[harmonic transition-state theory on optB88-vdW//rev-vdW-DF2] the reaction Ru(cymene)(chd)* → Ru(cyclo[C(CH(CH3)2)CHCHC(CH2)CHCH])(chd)* + H* on Ru(0001) precovered with 5.0 H per nm², 1.59 nm² cell, chd: 1,3-cyclohexadiene, cymene: p-cymene (remark: the same calculation in rev-vdW-DF2 missed its lab check on clean surfaces' barriers; the search may have missed a lower arrangement of the layer; any barrier to entering the layer is left out; may be too fast, as any rise to the separated fragments isn't counted): log10 of the reactive uptake coefficient at 300 °C, excluding site blocking by the layer = 0.0
[r²SCAN on r²SCAN+rVV10 geometries] β-Si3N4(0001) with 6.0 NH2 and 6.0 NH per nm², surface N atom (bonded to H and Si, and to Ru of the adsorbate; accepting an H bond from N; 0.1 Å above the adsorbate-free surface's top heavy atom) beside the adsorbed product of the step N-H* + RuCp2 → N-Ru(C5H5)* + CpH, coverage 0.67 per nm² (remark: the product may have lower forms): initial-state Bader charge of N (no core hole) = -1.60 e, Bader charge on core-ionised N, counting the hole's positive charge = -1.40 e
[DFT-LDA] Ce-alloyed polar Pca2₁ HfO2 with Ce on 6.25% of cation sites, coherently strained (111) film, -3% biaxial, disorder represented by one Hf30Ce2O64 quasirandom cell, single ferroelectric domain, 1-axis long, 3-axis parallel to the fluorite-referenced polarization (remark: not checked against measurements): effective piezoelectric coefficient d33,f of a clamped film along the film normal = -3.51 pm/V
[transition-state theory on optB88-vdW//r²SCAN+rVV10] clean Cu(111), reaction Ru(EtCp)2 → Ru(EtCp)* + EtCp* (Ru(EtCp)2 = bis(ethylcyclopentadienyl)ruthenium) at a full inhibitor layer of acetic acid (bound by AcOH → C2H3O2* + ½ H2; 6.7 per nm²), less one molecule per cell,, 10 Pa gas pressure, 1.48 nm² cell (remark: not checked against measurements; an unconfirmed saddle; the inhibitors move aside, over an unknown barrier; with estimated vibrations): lg(k/s⁻¹) for the reaction starting from the adsorbed state, 250 °C = -19.0
[GGA-PBEsol] cubic RuAl in Pm-3m, [1-11] step on the (110) surface, stepped (6 5 -1) face without reconstruction, monolayer steps, 13.4 Å terrace width, 8-coordinate Al atom counting bonds up to 3.09 Å: outward displacement from the bulk position normal to the vicinal surface = -0.09 Å, mean signed deviation of bond lengths from their bulk values = -1.3 %
[LAK + Landauer transport] the Σ67 (337)[1-10] symmetric tilt grain boundary in fluorite CoSi2 (remark: the same calculation in r2SCAN missed its lab check on pure metals' clean boundaries; a lower structure may exist; may depend on the cell's size; the boundary changed form in its last relaxation): Sharvin-corrected specific resistance = 1.53 fΩ m², mean electron reflection probability = 55.1 %, areal Landauer conductance = 0.3593 ×10¹⁵ S/m²
[DFT-LDA] Y/W co-substituted Pca2₁ Hf0.5Zr0.5O2 (Y on 12.5% of cation sites, W on 6.25% of cation sites), zero pressure, one Hf13Zr13Y4W2O64 SQS (remark: not checked against measurements): a-axis length = 5.223 Å, b-axis length = 5.026 Å, c-axis lattice constant = 5.043 Å
[r²SCAN-D4//ωB97X-D3(BJ)] gas-phase dissociative electron attachment e⁻ + CoEt(CO)3 → CoEt(CO)2⁻ (rearranged) + CO (remark: not checked against measurements; the double hybrid and the other functionals disagree): thermodynamic threshold energy at 0 K = 0.46 eV
[r2SCAN meta-GGA] amorphous In-Ga-Zn oxide (In:Ga:Zn = 1:3:2), O atom (bonded to 2 Ga and 1 Zn; 2.74 Å from the defect) at an O vacancy (charge 0; the missing O was bonded to 3 In and 1 Ga; nearest metals Ga at 1.7 Å, In at 2.2 Å, In at 2.5 Å, In at 2.6 Å and Zn at 3.1 Å) (remark: such values missed their lab check; a learned potential made the glass): ¹⁷O quadrupole coupling C_Q (eQV_zz/h) = 3.99 MHz, quadrupolar asymmetry = 0.53
[r²SCAN ΔSCF] wurtzite GaN in P63mc, F on N's site next to P on N's site, charge 0, atom: F with 3 Ga at 1.91 to 2.46 Å, part of the defect (remark: such values missed their lab check, which had only other elements): F 1s BE shift referenced to the fluorine-on-nitrogen defect with charge +2 = -1.77 eV, initial-state F 1s binding-energy shift with respect to the F_N defect with charge +2 = -2.09 eV, final-state component of the F 1s CLS (vs. F_N with q = +2) = 0.32 eV
[r2SCAN meta-GGA] cubic CaF2 in Fm-3m, CaF2-type, under uniaxial tensile stress along [100] (remark: past the first instability in r2SCAN): E_strain at tensile strain ε = 42.5% = 835.2 meV atom⁻¹, E_strain at tensile strain ε = 45% = 918.5 meV atom⁻¹, E_strain at tensile strain ε = 47.5% = 1003.6 meV atom⁻¹, E_strain at tensile strain ε = 50% = 1090.0 meV atom⁻¹, E_strain at tensile strain ε = 52.5% = 1177.6 meV atom⁻¹, E_strain at tensile strain ε = 55% = 1265.9 meV atom⁻¹
[DFT-LDA] (Ca, Si)-codoped w-Al0.75Sc0.25N with Ca on 2.08% and Si on 2.08% of cation sites, zero pressure, one Al34Sc12SiCaN48 SQS (remark: the same calculation in r2SCAN+rVV10 missed its lab check): ε_∞ perpendicular to c = 5.18, electronic dielectric constant along [0001] = 5.43
[RPBE] 2-atom tin nucleus on clean TiN(111) (Ti-terminated), lowest-energy structure found, unreacted with the surface (remark: the same calculation in r2SCAN+rVV10 missed its lab check; the program warned about an electronic state; the slab's magnetism may be an artefact): energy per atom to break the cluster up completely into isolated adatoms on the surface = 0.13 eV, energy required to detach a single atom from the cluster onto the bare surface as an isolated adatom = 0.25 eV, per-atom atomization energy of the supported cluster, to free atoms and the bare surface = 3.96 eV
[HSE06 on r²SCAN geometries] amorphous InGaZnO4 quenched at 3 K/ps, O atom (bonded to 1 In, 1 Ga and 1 Zn; 2.71 Å from the defect) at an O vacancy holding one H (charge +1; as H on metal; the missing O was bonded to 2 In, 1 Ga and 1 Zn; nearest metals Ga at 1.6 Å, Zn at 2.0 Å, In at 2.2 Å, In at 2.6 Å and Zn at 3.3 Å) (remark: such values missed their lab check; a learned potential made the glass): ¹⁷O quadrupole coupling C_Q (eQV_zz/h) = 5.29 MHz
[r²SCAN+rVV10//rev-vdW-DF2] nitrogen transfer to the surface (HCN* → CH* + N*) on tetragonal MoSi2(112) with Si termination and an initial Si adatom density of 16.9 nm⁻², 1.24 nm² surface supercell (remark: the same calculation in rev-vdW-DF2 missed its lab check on clean surfaces' barriers; the surface itself rearranges; the layer rearranges into a lower form than its reference; the layer has a lower arrangement that the search missed; the barrier may be too high, as the path starts above the reactants' lowest state; counts from the reactant's rearranged layer; the top may be too high, as its layer is in a higher form than the reactant's): activation energy from the adsorbed reactant = 1.30 eV, activation energy of the reverse reaction from the separately adsorbed products = 1.75 eV
[r²SCAN ΔSCF on r²SCAN+rVV10 geometries] hydroxyl-covered monoclinic HfO2(-111) with OH densities of 2.3 nm⁻² (terminal) and 2.3 nm⁻² (bridging), Hf atom (in C6H17HfN2O; bonded to 2 N and O, and to 2 O of the surface) of the adsorbed product of the step O-Hf(NEtMe)3* + H2O → O-Hf(NEtMe)2(OH)* + HNEtMe (earlier: Hf(NEtMe)4 binds at O-H and loses NEtMe as HNEtMe), adsorbed at an areal density of 0.76/nm² (remark: its lab check passed, but had no case like this; the product may have lower forms; less sure for a transition metal in a compound): hafnium 4f7/2 core-electron binding energy shift (ΔCEBE) from the same level in the substrate = -0.52 eV, Hf 4f7/2 initial-state shift vs. the substrate line = -0.65 eV, final-state component of the Hf 4f7/2 CLS (referenced to the substrate line) = 0.13 eV
[RPBE//rev-vdW-DF2] the reaction MoO(NH2)Cl3* → MoO(NH2)Cl2* + Cl* on Mo/N-terminated β-Mo2N(001): activation energy from the adsorbed reactant = 0.15 eV
[transition-state theory on r²SCAN+rVV10] phosphosilicate glass with one P to eight Si (modelled as Si32P4O74), one Cl2 molecule, at one cell's bottleneck, in a ring of 9 Si and 9 O atoms, centred 1.74 Å from the nearest atom of the undisturbed glass, closest contact Cl to O 2.64 Å (remark: not checked against measurements; the glass is a bond-switching model; uncertain by an order of magnitude or more; a real film may be far more permeable): common logarithm of that cell's permeation coefficient in mol/(m s Pa) for a dilute gas at 25 °C = -41.5, common logarithm of that cell's permeation coefficient in mol/(m s Pa) for a dilute gas at 200 °C = -32.1, common logarithm of that cell's permeation coefficient in mol/(m s Pa) for a dilute gas at 400 °C = -27.2, common logarithm of that cell's permeation coefficient in mol/(m s Pa) for a dilute gas at 900 °C = -22.2
[binary-encounter-Bethe (BEB) theory on Hartree-Fock orbitals with an ωB97M-V threshold] gaseous BCl2(NHtBu), name: (tert-butylamino)dichloroborane (remark: not checked against measurements): total electron ionization cross section at 10 eV = 0.0216 Å², total electron ionization cross section at 12 eV = 0.277 Å², total electron ionization cross section at 15 eV = 1.73 Å², total electron ionization cross section at 20 eV = 6.09 Å², total electron ionization cross section at 30 eV = 12.7 Å², total electron ionization cross section at 50 eV = 18.4 Å²
[LAK] nickeline (NiAs) in P6_3/mmc, geometry optimized at the r²SCAN level (remark: the lattice has imaginary phonons at 295 K in one or more functionals): v_F (Fermi-surface average) = 7.92 ×10⁵ m/s
[ωB97M-V//ωB97X-D3(BJ)] gaseous Y(vinyl)Cl2, name: dichloro(vinyl)yttrium (remark: not checked against measurements): first vertical ionization energy = 9.99 eV, adiabatic ionisation potential (AIP) for forming the rearranged cation = 8.74 eV, electron affinity (vertical) = 0.72 eV, adiabatic electron affinity (EA_a) = 0.99 eV, VDE of the anion = 1.20 eV
[GGA-PBEsol] trigonal Pd2Al3 in P-3m1, vacancies created by randomly removing Al atoms, Al-site fraction 10%, overall site fraction 6.0/100: root-mean-square displacement of atoms from their ideal lattice positions = 0.07 Å, largest principal strain against the perfect crystal at equal volume (in any cell, uncertain by up to 2 points) = 1.0 %
[r²SCAN-D4/SMD//B3LYP-D4] aqueous reaction H3PO4 + Sn(OH)3(OSi(OH)3) → Si(OH)3(OP(O)(OH)2) + Sn(OH)4, in pure water, 1 M undissociated molecules, continuum solvation only (remark: checked against only a few measurements): G(products) − G(reactants) at 25 °C = 1.3 kJ mol⁻¹
[scalar-relativistic r²SCAN] pair of neutral Pd and Te atoms in vacuum, lowest-energy electronic solution found: E(HOMO) at a distance of 1.4 Å = -5.20 eV, E(HOMO) at a distance of 1.5 Å = -5.43 eV, E(HOMO) at a distance of 1.6 Å = -5.57 eV, E(HOMO) at a distance of 1.8 Å = -5.58 eV, E(HOMO) at a distance of 2 Å = -5.53 eV, E(HOMO) at a distance of 2.2 Å = -5.42 eV
[r2SCAN meta-GGA] In-Ga-Zn oxide (amorphous, 4:1:1 metal atomic ratio), Zn atom (bonded to 4 O at 1.95 to 2.05 Å), quenched, defect-free, sample ID 3 (remark: such values missed their lab check; a learned potential made the glass): ⁶⁷Zn NMR quadrupolar coupling parameter C_Q = 9.8 MHz, quadrupolar asymmetry = 0.72
[r²SCAN ΔSCF on r²SCAN+rVV10 geometries] pristine p(2×2)-reconstructed Ge(100) with buckled dimers, N atom (in C2H6N; bonded to 2 C, and to Ge of the surface) of the adsorbed product of the step Hf(NMe2)4 → Hf(NMe2)3* + NMe2*, adsorbed at an areal density of 0.78/nm² (remark: its lab check passed, but had no case like this; the product may have lower forms): N 1s core ionization energy (relative to the vacuum level of the surface with no adsorbate, calibrated using one experimental peak) = 402.57 eV
[transition-state theory on rev-vdW-DF2//r²SCAN+rVV10] clean W(110), reaction Hf(NMe2)4 → Hf(NMe2)3* + NMe2* (Hf(NMe2)4 = tetrakis(dimethylamido)hafnium) at a full inhibitor layer of pyridine (bound by pyridine → C5H4N* + ½ H2; 4.7 per nm²), less one molecule per cell,, 10 Pa gas pressure, 1.48 nm² cell (remark: not checked against measurements; the inhibitors move aside, over an unknown barrier; the product can fall back, so it assumes a further step that takes 1 s; with estimated vibrations): lg(r_net / s⁻¹) per site, competing pathways excluded, T = 150 °C = -29.8, lg(r_net / s⁻¹) per site, competing pathways excluded, T = 250 °C = -25.5, lg(r_net / s⁻¹) per site, competing pathways excluded, T = 350 °C = -23.5
[r²SCAN+SOC] Hf2CuSi4 in Cmcm, r2SCAN structure, axes c < a < b: Sharvin conductance per unit area through the (111) plane = 0.336 ×10¹⁵ S/m²
[PBE0-D3(BJ)/SMD//B3LYP-D4] Si–O bond cleavage in SiH(OSiH3)2–OSiH3 (HSQ cluster model) by HF in aqueous solution, 3 added explicit waters, c(etchant) = 1 mol/L, along the associative path (remark: this method missed its lab check): largest free energy barrier at 25 °C measured from the reactants or any preceding minimum = 63.5 kJ mol⁻¹, per-bond log10 TST rate (rate in s⁻¹) for 1 M etchant at T = 25 °C = 1.7
[HSE06 (partly with r²SCAN force constants) + T-matrix and Boltzmann transport] corundum (Al2O3), P_O, charge state +5, off-site P (interstitial–vacancy-like), free-carrier scattering neglected, defect concentration 1×10²⁰ cm⁻³ (remark: the same calculation in r2SCAN missed its lab check on dopants that give free carriers; the defect's scattering is probably a little low): average defect scattering rate of 2 THz phonons from the force-constant difference alone = 5.1 ns⁻¹, average defect scattering rate of 3 THz phonons from the force-constant difference alone = 30 ns⁻¹, average defect scattering rate of 4 THz phonons from the force-constant difference alone = 180 ns⁻¹, average defect scattering rate of 6 THz phonons from the force-constant difference alone = 380 ns⁻¹, average defect scattering rate of 8 THz phonons from the force-constant difference alone = 330 ns⁻¹, average defect scattering rate of 12 THz phonons from the force-constant difference alone = 320 ns⁻¹
[r²SCAN+rVV10] amorphous SiBCN with 8 at.% H (Si28B24N54C8H10 model), reaction B-N + H2O → B-OH + H-N of one molecule with one B-N bond, one site selected for a low TS, d(B–N) = 1.46 Å, neighbors: 2 N + 1 C (attacked B), 1 B + 2 Si (leaving N), angles to the bond at N = 109°, 114° (remark: the glass is a bond-switching model; this glass's gap and easiest reactions may be those of defects; the attacked bond doesn't fully break): zero-point energy correction to the transition-state energy relative to the free gas and the empty glass = -0.01 eV, ZPE correction to ΔE_rxn (relative to the separated gas molecule and glass) = 0.12 eV
[optB88-vdW//rev-vdW-DF2] cubic PtAl2 in Fm-3m, (211)-oriented surface (remark: not checked against measurements; the surface reconstructs far from this termination): work function = 4.48 eV